First-principles data

## gaseous ZrO(OH)2, name: dihydroxooxozirconium
G0W0@ωB97X-D3(BJ)//ωB97X-D3(BJ) results
remark: not checked against measurements
binding energy of occupied level 7 counted down from the HOMO, degenerate levels counted once: 25.5 eV
binding energy of occupied level 8 counted down from the HOMO, degenerate levels counted once: 30.0 eV
binding energy of occupied level 9 counted down from the HOMO, degenerate levels counted once: 37.7 eV

## single Cu adatom on a pseudomorphic Cu bilayer on the W(110) surface
DFT (PBEsol) results
remark: not checked against measurements; it may sink or react before it hops; the adatom is partly embedded, or the surface buckles under it; the added element's arrangement is assumed
surface migration energy by the hopping mechanism, easiest direction: 0.356 eV

## gaseous Mg(NEtMe)2⁻, doublet, anion of: bis(ethylmethylamido)magnesium
ωB97X-D3(BJ) results
Hirshfeld charge of the magnesium atom: 0.12 e
Hirshfeld charge on each ethylmethylamido ligand: -0.56 e
Hirshfeld Nα − Nβ for the Mg atom: 0.80
Hirshfeld spin population on each ethylmethylamido ligand: 0.1

## a-InGaO (In:Ga = 1:2), In atom (bonded to 6 O; 3.28 Å from the defect) at interstitial H (charge -1; as a hydroxyl; nearest metals Ga at 2.4 Å, Ga at 2.5 Å, Ga at 2.7 Å, Ga at 2.8 Å and In at 3.2 Å)
HSE06 on r2SCAN geometries results
remark: such values missed their lab check, which had only other elements; a learned potential made the glass; it may ionize in a larger cell; metals trap two of the electrons, and in HSE06 such forms are almost never as stable as charge +1
indium-115 quadrupolar coupling C_Q: -283 MHz

## polar orthorhombic (Pca21) Hf0.75Zr0.25O2 with Ga on 6.25% of the cation sites and compensating vacancies on 1.56% of the O sites, stress-free, one quasi-random Hf23Zr7Ga2O63 cell, lowest unconstrained path found for polarization reversal in 32 formula units
r2SCAN+rVV10 results
remark: not checked against measurements; the saddle is unconfirmed
ferroelectric switching barrier: 30.5 meV per formula unit

## nickel at the coincidence-lattice interface between Ru(0001) and the N-terminated (0001) face of WC-type TaN, solute replacing the most open Ru atom, one per 1.01 nm², 16:13 surface-cell coincidence, 13.9° rotation, strain on TaN 2.2% and 2.2%
DFT (r2SCAN) results
remark: not checked against measurements; an idealized interface, with no sites tried inside the TaN
energy change on moving the solute from a substitutional site in bulk Ru to the segregation site: 0.00 eV

## 4H-SiC, nearest-neighbor As(Si)–H(i) pair, cubic-like Si lattice site (k), N↑ − N↓ = 1 at charge +1 and 0 at charge 0 (moments in μB), local-minimum but not lowest-energy structure at charge +1
HISS results
remark: one charge is never the lowest (negative U); such values missed their lab check
Franck–Condon relaxation energy in charge state +1 after a vertical transition from charge state 0: 0.62 eV
S (q = +1, from the q = 0 geometry): 9.1
effective mode energy in charge state +1, one-dimensional +1/0 configuration coordinate: 64 meV
Franck–Condon relaxation energy in charge state 0 after a vertical transition from charge state +1: 0.71 eV
S (q = 0, from the q = +1 geometry): 9.6
effective mode energy in charge state 0, one-dimensional +1/0 configuration coordinate: 70 meV

## MoN (Pnma), Zr on Mo's site, rich limits set by the pure elements or spontaneous vacancies, ignoring other compounds
RPBE on r2SCAN geometries results
remark: not checked against measurements; the perfect host can distort, which makes this less sure
heat of solution of bulk zirconium at the Mo-rich limit: -1.81 eV
heat of solution of bulk zirconium at the N-rich limit: -2.25 eV